Relaxed structures from a DFT study of SiH2CH3 adsorbed on Si-terminated Mo3Si(110) precovered with 17.7 F per nm²

They can include metastable forms and reference structures, such as a clean host or a free molecule. Learned potentials proposed many of the starting structures, and made any amorphous part.

A slab (F24Mo48Si24), relaxed in rev-vdW-DF2 with the first 32 atoms held:
96
Lattice="11.9807 0 0 -3.9936 11.2955 0 0 0 22.5" pbc="T T F"
Si 5.99 0 6
Si 9.984 1.412 6
Si 1.997 2.824 6
Si 5.99 4.236 6
Si -1.997 5.648 6
Si 1.997 7.06 6
Si 5.99 8.472 6
Si -1.997 9.884 6
Mo 0.499 0.706 6.865
Mo 3.494 0.706 6.865
Mo -0.499 3.53 6.865
Mo 8.486 3.53 6.865
Mo 4.493 6.354 6.865
Mo 7.488 6.354 6.865
Mo 0.499 9.178 6.865
Mo 3.494 9.178 6.865
Mo 7.987 0.706 7.729
Mo 5.99 2.118 7.729
Mo 3.994 3.53 7.729
Mo 1.997 4.942 7.729
Mo 0 6.354 7.729
Mo -1.997 7.766 7.729
Mo 7.987 9.178 7.729
Mo 5.99 10.589 7.729
Mo 1.498 2.118 8.594
Mo 10.483 2.118 8.594
Mo 6.489 4.942 8.594
Mo 9.485 4.942 8.594
Mo 2.496 7.766 8.594
Mo 5.491 7.766 8.594
Mo -1.498 10.589 8.594
Mo 1.498 10.589 8.594
Si 4.001 1.431 9.418
Si 7.971 2.811 9.418
Si 0.007 4.255 9.418
Si 3.978 5.634 9.418
Si 7.994 7.079 9.418
Si -0.016 8.459 9.418
Si 4 9.903 9.418
Si 7.971 11.283 9.418
Mo 9.457 0.637 10.393
Mo 6.545 0.755 10.393
Mo 5.463 3.461 10.393
Mo 2.551 3.579 10.393
Mo 1.47 6.286 10.393
Mo -1.443 6.402 10.393
Mo -2.524 9.11 10.392
Mo 6.544 9.227 10.393
Mo 1.991 0.661 11.081
Mo 0.041 2.139 11.08
Mo 9.978 3.485 11.082
Mo 8.028 4.963 11.081
Mo 5.984 6.308 11.082
Mo 4.034 7.787 11.081
Mo 1.991 9.132 11.081
Mo 0.041 10.61 11.082
Mo 4.361 1.948 11.98
Mo 7.604 2.299 11.98
Mo 0.367 4.774 11.98
Mo 3.609 5.123 11.98
Mo 8.355 7.598 11.98
Mo -0.385 7.946 11.98
Mo 4.361 10.42 11.98
Mo 7.603 10.77 11.98
Si 10.226 2.025 13.224
Si 1.502 2.391 13.221
Si 6.232 4.848 13.223
Si 9.486 5.215 13.223
Si 2.238 7.674 13.223
Si 5.494 8.039 13.223
Si -1.755 10.498 13.224
Si 1.501 10.863 13.223
F 10.603 0.429 13.685
F 3.131 2.568 13.687
F 6.61 3.253 13.687
F -0.863 5.393 13.685
F 2.614 6.077 13.686
F 7.125 8.217 13.685
F -1.38 8.9 13.684
F 3.131 11.038 13.687
F 5.204 1.145 13.829
F 8.642 1.773 13.829
F 1.208 3.968 13.827
F 4.649 4.599 13.829
F 9.193 6.791 13.829
F 0.654 7.425 13.829
F 5.202 9.616 13.829
F -3.339 10.248 13.829
F 1.031 1.605 14.53
F 10.811 2.729 14.533
F 9.019 4.428 14.533
F 6.818 5.554 14.531
F 5.025 7.253 14.533
F 2.824 8.377 14.532
F 1.031 10.077 14.532
F -1.169 11.2 14.533

A slab (F24Mo48Si24), relaxed in rev-vdW-DF2 with the first 32 atoms held:
96
Lattice="11.9807 0 0 -3.9936 11.2955 0 0 0 22.5" pbc="T T F"
Si 5.99 0 6
Si 9.984 1.412 6
Si 1.997 2.824 6
Si 5.99 4.236 6
Si -1.997 5.648 6
Si 1.997 7.06 6
Si 5.99 8.472 6
Si -1.997 9.884 6
Mo 0.499 0.706 6.865
Mo 3.494 0.706 6.865
Mo -0.499 3.53 6.865
Mo 8.486 3.53 6.865
Mo 4.493 6.354 6.865
Mo 7.488 6.354 6.865
Mo 0.499 9.178 6.865
Mo 3.494 9.178 6.865
Mo 7.987 0.706 7.729
Mo 5.99 2.118 7.729
Mo 3.994 3.53 7.729
Mo 1.997 4.942 7.729
Mo 0 6.354 7.729
Mo -1.997 7.766 7.729
Mo 7.987 9.178 7.729
Mo 5.99 10.589 7.729
Mo 1.498 2.118 8.594
Mo 10.483 2.118 8.594
Mo 6.489 4.942 8.594
Mo 9.485 4.942 8.594
Mo 2.496 7.766 8.594
Mo 5.491 7.766 8.594
Mo -1.498 10.589 8.594
Mo 1.498 10.589 8.594
Si 4.013 1.419 9.418
Si 7.968 2.814 9.417
Si 0.019 4.252 9.44
Si 3.979 5.622 9.402
Si 7.994 7.068 9.427
Si -0.027 8.466 9.422
Si 4.011 9.914 9.395
Si 7.972 11.287 9.414
Mo 9.453 0.632 10.405
Mo 6.542 0.769 10.394
Mo 5.451 3.464 10.402
Mo 2.539 3.586 10.392
Mo 1.493 6.318 10.381
Mo -1.443 6.373 10.391
Mo -2.538 9.099 10.392
Mo 6.557 9.233 10.388
Mo 2.008 0.662 11.022
Mo 9.985 3.468 11.045
Mo 5.98 6.316 11.047
Mo 4.058 7.808 11.018
Mo 2.035 9.136 11.017
Mo 0.023 2.115 11.139
Mo 8.022 4.961 11.136
Mo 0.055 10.583 11.165
Mo 4.293 1.974 11.973
Mo 7.64 2.285 11.975
Mo 0.354 4.874 11.984
Mo 3.585 5.143 11.959
Mo 8.308 7.643 11.995
Mo -0.253 7.832 11.986
Mo 4.277 10.399 11.969
Mo 7.659 10.741 11.97
Si 10.246 1.765 13.119
Si 6.221 4.676 13.135
Si -1.671 10.107 13.063
Si 5.227 8.019 13.313
Si 1.269 2.377 13.356
Si 9.274 5.216 13.351
Si 1.248 10.914 13.396
F 2.927 2.525 13.633
F -3.275 9.777 13.649
F 2.914 10.993 13.624
F 8.654 1.48 13.731
F 6.671 3.142 13.745
F 4.628 4.396 13.735
F -1.061 5.335 13.674
F 6.865 8.109 13.666
F 10.706 0.233 13.765
F 2.55 5.889 13.758
Si 1.442 7.173 13.8
F -1.156 8.652 13.829
F 5.023 1.21 13.918
F 0.99 3.937 13.921
F 9.02 6.803 13.901
F 4.984 9.603 13.891
F 2.52 8.346 14.072
F -1.351 11.072 14.314
F 10.666 2.632 14.406
F 6.654 5.528 14.426
F 4.746 7.231 14.613
F 0.938 1.55 14.676
F 8.892 4.408 14.67
F 0.933 10.162 14.769
F 0.796 6.893 15.232

A slab (F24Mo48Si24), relaxed in rev-vdW-DF2 with the first 32 atoms held:
96
Lattice="11.9807 0 0 -3.9936 11.2955 0 0 0 22.5" pbc="T T F"
Si 5.99 0 6
Si 9.984 1.412 6
Si 1.997 2.824 6
Si 5.99 4.236 6
Si -1.997 5.648 6
Si 1.997 7.06 6
Si 5.99 8.472 6
Si -1.997 9.884 6
Mo 0.499 0.706 6.865
Mo 3.494 0.706 6.865
Mo -0.499 3.53 6.865
Mo 8.486 3.53 6.865
Mo 4.493 6.354 6.865
Mo 7.488 6.354 6.865
Mo 0.499 9.178 6.865
Mo 3.494 9.178 6.865
Mo 7.987 0.706 7.729
Mo 5.99 2.118 7.729
Mo 3.994 3.53 7.729
Mo 1.997 4.942 7.729
Mo 0 6.354 7.729
Mo -1.997 7.766 7.729
Mo 7.987 9.178 7.729
Mo 5.99 10.589 7.729
Mo 1.498 2.118 8.594
Mo 10.483 2.118 8.594
Mo 6.489 4.942 8.594
Mo 9.485 4.942 8.594
Mo 2.496 7.766 8.594
Mo 5.491 7.766 8.594
Mo -1.498 10.589 8.594
Mo 1.498 10.589 8.594
Si 4.026 1.422 9.434
Si 7.98 2.807 9.418
Si 0.006 4.247 9.425
Si 3.992 5.637 9.415
Si 7.995 7.074 9.389
Si 0.002 8.464 9.419
Si 4.013 9.894 9.42
Si 7.958 11.278 9.399
Mo 9.434 0.659 10.39
Mo 6.527 0.776 10.403
Mo 5.414 3.47 10.443
Mo 2.51 3.595 10.362
Mo 1.447 6.322 10.373
Mo -1.445 6.422 10.396
Mo -2.539 9.131 10.375
Mo 6.526 9.252 10.403
Mo 1.986 0.711 10.996
Mo 7.949 4.928 11.009
Mo 5.995 6.372 11.05
Mo -0.039 2.114 11.096
Mo 9.977 3.623 11.126
Mo 3.987 7.751 11.134
Mo 2.014 9.247 11.076
Mo -0.06 10.563 11.121
Mo 8.375 7.587 11.898
Mo 7.617 2.261 11.971
Mo 0.452 4.824 11.982
Mo 3.677 5.056 11.987
Mo -0.318 7.898 11.981
Mo 4.379 10.426 11.989
Mo 7.678 10.774 11.972
Mo 4.249 1.999 12.083
Si 1.757 2.441 12.899
F 6.957 5.313 13.097
Si 5.786 8.107 13.106
Si 1.8 10.611 13.226
Si 10.6 1.868 13.254
Si 9.793 4.943 13.327
Si 2.722 7.422 13.306
Si -1.319 10.266 13.339
F 1.621 3.997 13.645
Si 5.564 4.271 13.648
F 9.316 6.552 13.603
F 1.064 7.211 13.636
F -2.975 10.22 13.647
F 5.292 0.856 13.674
F 8.966 1.704 13.685
F 7.417 8.292 13.694
F 6.738 3.029 13.786
F 5.414 9.617 13.773
F 3.355 10.996 13.836
F 10.943 0.32 13.868
F -0.636 5.272 13.902
F -1.129 8.653 13.881
F 4.319 3.006 14.005
F 3.091 5.903 13.963
F 1.588 1.721 14.332
F 5.421 7.197 14.375
F 1.254 9.851 14.526
F -0.901 2.682 14.551
F 9.067 4.364 14.625
F 3.115 8.267 14.603
F -0.934 11.024 14.684
F 5.593 4.774 15.156

A slab (CF24H5Mo48Si25), relaxed in rev-vdW-DF2 with the first 32 atoms held:
103
Lattice="11.9807 0 0 -3.9936 11.2955 0 0 0 25" pbc="T T F"
Si 5.99 0 6
Si 9.984 1.412 6
Si 1.997 2.824 6
Si 5.99 4.236 6
Si -1.997 5.648 6
Si 1.997 7.06 6
Si 5.99 8.472 6
Si -1.997 9.884 6
Mo 0.499 0.706 6.865
Mo 3.494 0.706 6.865
Mo -0.499 3.53 6.865
Mo 8.486 3.53 6.865
Mo 4.493 6.354 6.865
Mo 7.488 6.354 6.865
Mo 0.499 9.178 6.865
Mo 3.494 9.178 6.865
Mo 7.987 0.706 7.729
Mo 5.99 2.118 7.729
Mo 3.994 3.53 7.729
Mo 1.997 4.942 7.729
Mo 0 6.354 7.729
Mo -1.997 7.766 7.729
Mo 7.987 9.178 7.729
Mo 5.99 10.589 7.729
Mo 1.498 2.118 8.594
Mo 10.483 2.118 8.594
Mo 6.489 4.942 8.594
Mo 9.485 4.942 8.594
Mo 2.496 7.766 8.594
Mo 5.491 7.766 8.594
Mo -1.498 10.589 8.594
Mo 1.498 10.589 8.594
Si 4.002 1.431 9.416
Si 7.982 2.812 9.424
Si 0 4.248 9.412
Si 4.014 5.643 9.43
Si 7.992 7.078 9.408
Si -0.004 8.451 9.424
Si 3.977 9.887 9.421
Si 7.987 11.289 9.427
Mo 6.545 0.75 10.385
Mo 9.457 0.665 10.365
Mo 5.466 3.476 10.392
Mo 2.558 3.583 10.376
Mo 1.456 6.281 10.382
Mo -1.464 6.399 10.374
Mo -2.525 9.132 10.376
Mo 6.54 9.242 10.36
Mo 0.041 2.133 11.037
Mo 7.997 4.945 11.048
Mo 4.014 7.754 11.007
Mo 0.041 10.593 11.038
Mo 2.01 0.69 11.155
Mo 9.978 3.51 11.176
Mo 6.043 6.389 11.215
Mo 1.955 9.12 11.199
Mo 4.474 10.416 11.921
Mo 4.44 1.894 11.965
Mo 7.538 2.316 11.985
Mo 0.44 4.712 11.96
Mo 3.537 5.148 11.968
Mo 8.442 7.578 11.963
Mo -0.498 7.939 11.987
Mo 7.523 10.769 11.98
Si 1.844 2.361 13.116
Si 9.866 5.118 13.141
Si 1.876 10.787 13.129
F 4.226 8.081 13.2
Si 6.143 4.986 13.3
Si 10.135 2.211 13.354
Si -1.809 10.723 13.351
F -2.135 6.794 13.539
Si 2.038 7.896 13.519
F 5.987 9.61 13.486
F 5.724 1.134 13.617
F 1.755 4.026 13.592
F 2.555 6.301 13.62
F 10.586 0.626 13.657
F 6.55 3.396 13.667
Si 6.035 7.864 13.671
F -1.388 9.129 13.658
F 3.44 2.389 13.81
F -0.534 5.105 13.847
F 3.47 10.78 13.832
F 8.546 1.892 13.888
F 4.553 4.763 13.888
F 0.455 7.503 13.94
F 7.784 8.05 13.917
F -3.385 10.467 13.901
F 1.074 1.861 14.435
F 1.101 10.266 14.444
F 9.053 4.692 14.457
F 2.816 0.014 14.696
F 10.707 2.78 14.733
F 6.734 5.548 14.699
F 2.533 8.304 14.99
Si 5.577 7.773 16.012
H 4.155 9.832 16.127
H 4.527 6.744 16.255
H 5.885 10.219 16.353
H 6.864 7.36 16.64
C 5.092 9.493 16.585
H 4.956 9.478 17.677

A slab (CF24H5Mo48Si25), relaxed in rev-vdW-DF2 with the first 32 atoms held:
103
Lattice="11.9807 0 0 -3.9936 11.2955 0 0 0 25" pbc="T T F"
Si 5.99 0 6
Si 9.984 1.412 6
Si 1.997 2.824 6
Si 5.99 4.236 6
Si -1.997 5.648 6
Si 1.997 7.06 6
Si 5.99 8.472 6
Si -1.997 9.884 6
Mo 0.499 0.706 6.865
Mo 3.494 0.706 6.865
Mo -0.499 3.53 6.865
Mo 8.486 3.53 6.865
Mo 4.493 6.354 6.865
Mo 7.488 6.354 6.865
Mo 0.499 9.178 6.865
Mo 3.494 9.178 6.865
Mo 7.987 0.706 7.729
Mo 5.99 2.118 7.729
Mo 3.994 3.53 7.729
Mo 1.997 4.942 7.729
Mo 0 6.354 7.729
Mo -1.997 7.766 7.729
Mo 7.987 9.178 7.729
Mo 5.99 10.589 7.729
Mo 1.498 2.118 8.594
Mo 10.483 2.118 8.594
Mo 6.489 4.942 8.594
Mo 9.485 4.942 8.594
Mo 2.496 7.766 8.594
Mo 5.491 7.766 8.594
Mo -1.498 10.589 8.594
Mo 1.498 10.589 8.594
Si 4.013 1.407 9.424
Si 7.974 2.785 9.441
Si 0.011 4.233 9.432
Si 3.98 5.631 9.412
Si 8.001 7.089 9.396
Si 0.002 8.443 9.412
Si 3.999 9.898 9.425
Si 7.974 11.276 9.418
Mo 9.416 0.635 10.399
Mo 6.502 0.789 10.441
Mo 5.421 3.485 10.359
Mo 2.516 3.578 10.392
Mo 1.453 6.293 10.399
Mo -1.459 6.408 10.391
Mo -2.55 9.111 10.387
Mo 6.516 9.233 10.385
Mo 7.982 4.944 11.002
Mo 1.998 0.718 11.072
Mo -0.058 2.076 11.121
Mo 9.973 3.574 11.106
Mo 5.998 6.388 11.075
Mo 3.941 7.739 11.084
Mo 2.004 9.23 11.098
Mo -0.075 10.541 11.076
Mo 4.402 1.973 11.978
Mo 0.404 4.741 11.993
Mo 3.636 5.066 11.97
Mo 8.381 7.552 11.969
Mo -0.35 7.908 11.973
Mo 4.397 10.394 11.995
Mo 7.641 10.709 11.974
Mo 7.53 2.356 12.104
Si 6.293 4.606 12.879
Si 10.594 1.739 13.242
Si 1.69 2.131 13.235
Si 2.538 7.409 13.206
Si 5.754 7.747 13.242
Si -1.493 10.21 13.215
Si 9.774 4.915 13.275
Si 1.772 10.519 13.274
F 5.26 0.799 13.65
F 8.937 1.503 13.569
F 4.8 4.138 13.631
F 1.379 3.738 13.71
F 9.332 6.507 13.659
F 0.905 7.21 13.657
F 5.372 9.345 13.69
F -3.125 9.994 13.657
F 3.269 2.286 13.846
F 2.842 5.827 13.84
F 7.336 7.983 13.846
F -1.192 8.625 13.841
F 10.844 0.155 13.868
F -0.645 5.208 13.884
F 3.328 10.857 13.887
F 6.854 5.11 14.314
F 6.885 2.486 14.391
F 2.989 8.182 14.537
F 1.118 1.418 14.554
F 10.901 2.527 14.602
F 9.151 4.255 14.591
F 5.201 7.019 14.558
F 1.171 9.857 14.602
F -1.068 10.981 14.552
Si 6.845 2.293 16.066
H 4.392 1.983 16.165
H 7.231 0.873 16.263
H 4.84 3.708 16.332
C 5.12 2.68 16.604
H 7.871 3.222 16.59
H 5.061 2.588 17.7

A slab (CF24H5Mo48Si25), relaxed in rev-vdW-DF2 with the first 32 atoms held:
103
Lattice="11.9807 0 0 -3.9936 11.2955 0 0 0 25" pbc="T T F"
Si 5.99 0 6
Si 9.984 1.412 6
Si 1.997 2.824 6
Si 5.99 4.236 6
Si -1.997 5.648 6
Si 1.997 7.06 6
Si 5.99 8.472 6
Si -1.997 9.884 6
Mo 0.499 0.706 6.865
Mo 3.494 0.706 6.865
Mo -0.499 3.53 6.865
Mo 8.486 3.53 6.865
Mo 4.493 6.354 6.865
Mo 7.488 6.354 6.865
Mo 0.499 9.178 6.865
Mo 3.494 9.178 6.865
Mo 7.987 0.706 7.729
Mo 5.99 2.118 7.729
Mo 3.994 3.53 7.729
Mo 1.997 4.942 7.729
Mo 0 6.354 7.729
Mo -1.997 7.766 7.729
Mo 7.987 9.178 7.729
Mo 5.99 10.589 7.729
Mo 1.498 2.118 8.594
Mo 10.483 2.118 8.594
Mo 6.489 4.942 8.594
Mo 9.485 4.942 8.594
Mo 2.496 7.766 8.594
Mo 5.491 7.766 8.594
Mo -1.498 10.589 8.594
Mo 1.498 10.589 8.594
Si 4.003 1.424 9.422
Si 7.979 2.805 9.418
Si 0.001 4.246 9.423
Si 4.012 5.642 9.422
Si 7.993 7.081 9.411
Si -0.004 8.452 9.418
Si 3.975 9.887 9.429
Si 7.988 11.286 9.42
Mo 9.435 0.664 10.375
Mo 6.525 0.759 10.39
Mo 5.442 3.481 10.389
Mo 2.532 3.575 10.367
Mo 1.445 6.283 10.375
Mo -1.476 6.408 10.378
Mo -2.537 9.136 10.379
Mo 6.535 9.258 10.37
Mo -0.017 2.107 11.046
Mo 7.952 4.926 11.039
Mo 3.996 7.756 11.009
Mo 0.005 10.574 11.048
Mo 2.01 0.719 11.154
Mo 9.977 3.546 11.151
Mo 6.044 6.416 11.191
Mo 1.96 9.134 11.211
Mo 3.525 5.118 11.93
Mo 4.467 10.394 11.944
Mo 4.436 1.908 11.977
Mo 7.548 2.331 11.975
Mo 0.444 4.738 11.975
Mo 8.439 7.591 11.97
Mo -0.478 7.958 11.971
Mo 7.55 10.807 11.974
Si 10.202 1.983 13.195
Si 6.154 4.816 13.168
F 3.9 7.701 13.239
Si -1.775 10.515 13.216
Si 1.826 2.139 13.273
Si 9.808 4.916 13.278
Si 1.862 10.616 13.252
F 2.257 6.035 13.547
Si 2.064 7.733 13.535
F 5.657 9.384 13.528
F 5.561 0.944 13.639
F 9.514 6.545 13.616
F 10.434 0.364 13.682
F 6.41 3.215 13.679
F 1.503 3.755 13.651
Si 6.021 7.705 13.677
F -1.588 8.884 13.65
F 8.59 1.844 13.812
F 4.556 4.758 13.834
F -3.367 10.435 13.841
F 3.431 2.363 13.855
F -0.59 5.107 13.877
F 0.394 7.487 13.886
F 7.689 8.102 13.923
F 3.464 10.745 13.873
F 10.869 2.583 14.525
F 6.83 5.426 14.519
F -1.05 11.081 14.527
F 1.181 1.575 14.622
F 9.093 4.372 14.6
F 1.194 10.066 14.605
F 2.441 7.977 15.079
Si 5.508 7.497 16.003
H 4.494 6.426 16.197
H 4.034 9.511 16.195
H 5.755 9.935 16.435
H 6.809 7.09 16.61
C 4.981 9.18 16.64
H 4.848 9.121 17.731

A slab (CF24H5Mo48Si25), relaxed in rev-vdW-DF2 with the first 32 atoms held:
103
Lattice="11.9807 0 0 -3.9936 11.2955 0 0 0 25" pbc="T T F"
Si 5.99 0 6
Si 9.984 1.412 6
Si 1.997 2.824 6
Si 5.99 4.236 6
Si -1.997 5.648 6
Si 1.997 7.06 6
Si 5.99 8.472 6
Si -1.997 9.884 6
Mo 0.499 0.706 6.865
Mo 3.494 0.706 6.865
Mo -0.499 3.53 6.865
Mo 8.486 3.53 6.865
Mo 4.493 6.354 6.865
Mo 7.488 6.354 6.865
Mo 0.499 9.178 6.865
Mo 3.494 9.178 6.865
Mo 7.987 0.706 7.729
Mo 5.99 2.118 7.729
Mo 3.994 3.53 7.729
Mo 1.997 4.942 7.729
Mo 0 6.354 7.729
Mo -1.997 7.766 7.729
Mo 7.987 9.178 7.729
Mo 5.99 10.589 7.729
Mo 1.498 2.118 8.594
Mo 10.483 2.118 8.594
Mo 6.489 4.942 8.594
Mo 9.485 4.942 8.594
Mo 2.496 7.766 8.594
Mo 5.491 7.766 8.594
Mo -1.498 10.589 8.594
Mo 1.498 10.589 8.594
Si 4.018 1.41 9.416
Si 8.003 2.817 9.447
Si -0.013 4.259 9.418
Si 3.973 5.619 9.375
Si 8.02 7.068 9.411
Si -0.012 8.481 9.444
Si 3.99 9.918 9.399
Si 7.97 11.27 9.459
Mo 9.463 0.654 10.404
Mo 6.544 0.769 10.382
Mo 5.457 3.461 10.392
Mo 2.548 3.613 10.382
Mo 1.437 6.301 10.386
Mo -1.461 6.429 10.392
Mo -2.548 9.14 10.409
Mo 6.475 9.175 10.366
Mo 2.015 0.789 11.05
Mo 5.959 6.366 10.978
Mo 4.004 7.734 10.98
Mo 0.076 2.161 11.053
Mo 7.91 4.941 11.111
Mo 2.027 9.126 11.108
Mo 9.977 3.533 11.188
Mo -0.005 10.579 11.199
Mo 3.675 5.202 11.939
Mo 4.338 1.993 11.972
Mo 7.601 2.256 12.023
Mo 0.412 4.778 11.975
Mo 8.323 7.693 12.005
Mo -0.383 7.923 12.013
Mo 4.433 10.42 11.979
Mo 7.484 10.591 11.996
Si 1.726 2.461 13.149
Si 9.796 4.992 13.224
Si 1.48 10.955 13.193
Si 10.351 2.176 13.308
Si 6.567 4.818 13.319
Si 2.4 7.751 13.308
Si -1.354 10.405 13.336
F 7.081 0.123 13.48
F 9.489 6.613 13.53
F -3.002 10.486 13.625
F 10.88 0.62 13.67
F 3.329 2.804 13.695
F 4.911 4.793 13.692
F 2.816 6.14 13.699
F 1.377 4.028 13.754
F -0.615 5.316 13.825
F 5.556 7.806 13.849
F 5.085 1.196 13.85
F 8.812 1.822 13.889
F 6.733 3.228 13.865
F 0.826 7.466 13.851
F -1.264 8.805 13.872
F 7.944 8.181 14.012
Si 6.46 9.164 14.045
F 4.955 10.158 13.959
F 1.292 1.68 14.475
F 1.323 10.109 14.55
F -0.989 2.807 14.637
F 9.139 4.457 14.589
F 6.952 5.656 14.622
F 3.078 8.343 14.627
F -0.959 11.132 14.704
Si 6.814 9.799 16.306
H 9.294 0.48 16.383
H 8.112 10.53 16.368
H 4.425 10.282 16.802
C 5.373 10.824 16.929
H 6.947 8.502 17.038
H 5.505 11.052 17.996

A slab (F24Mo48Si24), relaxed in rev-vdW-DF2 with the first 32 atoms held:
96
Lattice="11.9807 0 0 -3.9936 11.2955 0 0 0 25" pbc="T T F"
Si 5.99 0 6
Si 9.984 1.412 6
Si 1.997 2.824 6
Si 5.99 4.236 6
Si -1.997 5.648 6
Si 1.997 7.06 6
Si 5.99 8.472 6
Si -1.997 9.884 6
Mo 0.499 0.706 6.865
Mo 3.494 0.706 6.865
Mo -0.499 3.53 6.865
Mo 8.486 3.53 6.865
Mo 4.493 6.354 6.865
Mo 7.488 6.354 6.865
Mo 0.499 9.178 6.865
Mo 3.494 9.178 6.865
Mo 7.987 0.706 7.729
Mo 5.99 2.118 7.729
Mo 3.994 3.53 7.729
Mo 1.997 4.942 7.729
Mo 0 6.354 7.729
Mo -1.997 7.766 7.729
Mo 7.987 9.178 7.729
Mo 5.99 10.589 7.729
Mo 1.498 2.118 8.594
Mo 10.483 2.118 8.594
Mo 6.489 4.942 8.594
Mo 9.485 4.942 8.594
Mo 2.496 7.766 8.594
Mo 5.491 7.766 8.594
Mo -1.498 10.589 8.594
Mo 1.498 10.589 8.594
Si 4.023 1.411 9.416
Si 7.982 2.826 9.444
Si -0.01 4.263 9.416
Si 3.969 5.612 9.371
Si 8.013 7.062 9.406
Si 0.001 8.469 9.444
Si 3.988 9.91 9.409
Si 7.97 11.273 9.45
Mo 6.49 9.176 10.346
Mo 9.465 0.647 10.407
Mo 6.551 0.77 10.415
Mo 5.454 3.447 10.399
Mo 2.549 3.603 10.402
Mo 1.433 6.29 10.399
Mo -1.458 6.432 10.415
Mo -2.545 9.138 10.406
Mo 2.003 0.788 11.043
Mo 0.078 2.153 11.046
Mo 5.955 6.347 10.969
Mo 4.003 7.734 10.97
Mo 9.987 3.495 11.141
Mo 7.948 4.948 11.143
Mo 2.016 9.136 11.136
Mo -0.029 10.584 11.147
Mo 3.676 5.197 11.933
Mo 4.376 1.93 11.985
Mo 7.61 2.302 12.032
Mo 0.354 4.773 11.985
Mo 8.309 7.699 11.955
Mo -0.362 7.938 12.031
Mo 4.488 10.411 11.962
Mo 7.448 10.532 12.057
Si 1.737 2.483 13.155
Si 9.554 5.31 13.154
Si 1.776 10.797 13.15
Si 10.282 2.258 13.345
Si 6.498 4.833 13.294
Si 2.397 7.742 13.293
Si -1.301 10.446 13.345
F 10.875 0.716 13.638
F -2.952 10.496 13.637
F 5.461 1.097 13.714
F 4.843 4.71 13.691
F -0.813 5.561 13.691
F 2.827 6.138 13.69
F 3.402 10.968 13.734
F 3.343 2.658 13.757
F 1.362 4.051 13.771
F 9.159 6.891 13.759
F 5.559 7.818 13.773
F 8.749 1.827 13.898
F 6.735 3.267 13.867
F 0.844 7.449 13.872
F -1.198 8.855 13.893
Si 6.468 9.138 14.05
F 1.204 1.707 14.446
F 9.076 4.56 14.496
F 1.267 10.068 14.493
F 10.918 2.92 14.649
F 6.835 5.708 14.586
F 3.125 8.356 14.573
F -0.894 11.263 14.652
F 5.526 10.052 14.972
F 7.603 8.624 15.055
